Simulation summary

Crystal & System & Functional & Remark & Result \\
\hline
isolated neutral Cl–Rb atom pair & lowest-lying state found, measured from the free-atom dissociation limit & scalar-relativistic LDA & not checked against measurements & interaction energy (1.8 Å apart) 3.581 eV; interaction energy (2 Å apart) -0.908 eV; interaction energy (2.2 Å apart) -3.208 eV \\
amorphous In-Zn-O with In:Zn = 1:3 & 54 Zn atoms, undefected host, quenched structure no. 1 & HSE06 on r²SCAN geometries & such values missed their lab check; a learned potential made the glass & mean size of the quadrupole coupling C_Q of ⁶⁷Zn (over all) 21.3 MHz; mean size of the quadrupole coupling C_Q of ⁶⁷Zn (over the 48 bonded to 4 O) 21.4 MHz; mean size of the quadrupole coupling C_Q of ⁶⁷Zn (over the 5 bonded to 5 O) 13.6 MHz \\